First-principles data

crystal, symmetry, case, theory, remark, result, lab value
ordered Ga₀.₇₅Al₀.₂₅N, "P4̄3m, no. 215", -, r2SCAN, signs depend on the cell's orientation, Pockels coefficient r41 0.15 pm/V, -
Nb1 Pt1 Ru1, "Cmcm, no. 63", -, r2SCAN, -, abs(C_Q) for Ru 4.55 MHz; frequency of the uppermost Ru NQR line 1.29 MHz; EFG V_zz (Pt) 2.85 ×10²¹ V/m²; asymmetry parameter of the electric field gradient at Pt 0.91, -
Mg1 O3 Sn2, "Pnma, no. 62", p-type carriers, HSE06 with spin–orbit coupling, -, thermopower at 300 K for a doping level of 1e+21 cm⁻³ 22 μV K⁻¹, -
ordered Mg₀.₅Cd₀.₅O, "Cm, no. 8", "Mg on the Cd site, Wyckoff 2a (0.75, 0, 0.23), at the chemical potential limit that most favors the defect", r2SCAN with HSE06 band edges, -, formation energy at the VBM for charge state 0 0.20 eV, -
Ba1 Ge1 O6 Te1, "P6̄c2, no. 188", "La substituting for Ba, in the growth environment that most promotes this defect", r2SCAN with HSE06 band edges, -, defect formation energy with E_F halfway between the VBM and CBM -0.09 eV, -
Ga2 In5 Sn1, "P1̄, no. 2", -, r2SCAN, -, energy above the convex hull 74 meV atom⁻¹, -
hexagonal elpasolite Cs2NaAlF6, R-3m, holes, HSE06 with spin–orbit coupling, "The holes are so heavy that they may hop rather than move in bands, which the calculation assumes", thermopower at 300 K for a doping level of 1e+18 cm⁻³ 782 μV K⁻¹; thermopower at 300 K for a doping level of 1e+19 cm⁻³ 584 μV K⁻¹; thermopower at 300 K for a doping level of 1e+20 cm⁻³ 385 μV K⁻¹; thermopower at 300 K for a doping level of 1e+21 cm⁻³ 185 μV K⁻¹, -
Au1 Pt1 Zr2, "P2₁/m, no. 11", -, r2SCAN, -, EFG V_zz (Pt) 24.6 ×10²¹ V/m²; asymmetry parameter of the electric field gradient at Pt 0.32; EFG V_zz (Au) 27.7 ×10²¹ V/m²; asymmetry parameter of the electric field gradient at Au 0.36; abs(C_Q) for Au 366 MHz; frequency of the uppermost Au NQR line 187 MHz, -
Ca2 Cu2 Ir1, "C2/c, no. 15", -, r2SCAN, -, abs(C_Q) for Ir 290 MHz; frequency of the uppermost Ir NQR line 145 MHz, -
Ag(111) bonded to SiO₂(111) (α-cristobalite structure), -, -, r2SCAN+rVV10 with HSE06 band edges, -, φ_Bn 2.51 eV, "Ag on SiO2 (amorphous): Schottky barrier for electrons 4.2 eV (film, metal Fermi level to oxide conduction band edge)"
LiOsO₃ (lithium osmate), "R3̄c, no. 167", 189Os Mössbauer parameters, r2SCAN, -, Os quadrupole coupling constant 2.13 mm/s; EFG V_zz (Os) 2.99 ×10²¹ V/m²; asymmetry parameter of the electric field gradient at Os 0.00, -
MnCoB3, Cmcm, -, r2SCAN with spin–orbit coupling, -, orbital magnetic moment of cobalt with spins along [140] 0.014 μB, -
tetragonal NbPd₃(112)/orthorhombic BiVO₄(010) interface, -, -, r2SCAN+rVV10 with HSE06 band edges, this method failed a lab check: a barrier's change between two metals on one substrate, φ_Bn 0.54 eV, -
Ba1 Br5 Cs1 Hg1, "C2/c, no. 15", -, r2SCAN+rVV10, -, EFG V_zz (Hg) -9.71 ×10²¹ V/m²; asymmetry parameter of the electric field gradient at Hg 0.42; abs(C_Q) for Hg 90.9 MHz; frequency of the uppermost Hg NQR line 46.8 MHz, -
Ba2 Ca1 Zn1, "P4/mmm, no. 123", -, r2SCAN, -, EFG V_zz (Ba) -0.38 ×10²¹ V/m²; asymmetry parameter of the electric field gradient at Ba 0.00; abs(C_Q) for Ba 2.17 MHz; frequency of the uppermost Ba NQR line 1.09 MHz; EFG V_zz (Ca) 0.12 ×10²¹ V/m²; asymmetry parameter of the electric field gradient at Ca 0.00, -
Ga1 Ti9 Zn2, "P4/mmm, no. 123", -, r2SCAN with spin–orbit coupling, -, magnetic anisotropy energy density -0.0014 MJ/m³; E_MCA -0.0003 meV per magnetic atom, -
Ir1 Np3 O12 Rb2, "P1, no. 1", -, r2SCAN+U, -, EFG V_zz (Ir) -22.6 ×10²¹ V/m²; asymmetry parameter of the electric field gradient at Ir 0.44; abs(C_Q) for Ir 446 MHz; frequency of the uppermost Ir NQR line 230 MHz, -
W2RhPt6, C2/m, -, r2SCAN, -, asymmetry parameter of the electric field gradient at W 0.98, -
Ba2 Bi1 Mg1 Sb1, "Cmc2₁, no. 36", -, r2SCAN with spin–orbit coupling, "The undoped crystal's own electrons and holes change the coefficient by 10 μV/K or more up to 10¹⁸ per cm³ at 900 K, and the second set's often at heavier doping and lower temperature too. Those values hang on the gap, and on giving electrons and holes the same relaxation time. r2SCAN usually makes a gap too narrow. HSE06 gives these bands a gap of 0.82 eV", undoped electrical conductivity over relaxation time at 300 K 1.1e-06 ×10¹⁸ per Ω m s, -
Co1 Ga2 Ir1 O8, "Cmmm, no. 65", 193Ir Mössbauer parameters, r2SCAN, -, electric quadrupole splitting at the iridium nucleus -5.66 mm/s; EFG V_zz (Ir) -36.0 ×10²¹ V/m²; asymmetry parameter of the electric field gradient at Ir 0.34, -
F11 Ir2 Tl1, "Ibam, no. 72", -, r2SCAN, -, asymmetry parameter of the electric field gradient at Tl 0.23; EFG V_zz (Ir) 1.73 ×10²¹ V/m²; asymmetry parameter of the electric field gradient at Ir 0.43; abs(C_Q) for Ir 34.0 MHz; frequency of the uppermost Ir NQR line 17.5 MHz, -
HgAu2F8, P4/mcc, -, r2SCAN with spin–orbit coupling, -, intrinsic a-axis thermopower at 900 K -548 μV K⁻¹; thermoelectric power of the undoped crystal parallel to the c axis at 900 K -1119 μV K⁻¹, -
Au1 Nb3 V8, "P3m1, no. 156", -, r2SCAN, -, EFG V_zz (Au) 2.78 ×10²¹ V/m²; asymmetry parameter of the electric field gradient at Au 0.00; abs(C_Q) for Au 36.7 MHz; frequency of the uppermost Au NQR line 18.4 MHz, -
YFeCoGe2, I-4m2, -, r2SCAN, -, magnetic moment 0.00 μB per atom, -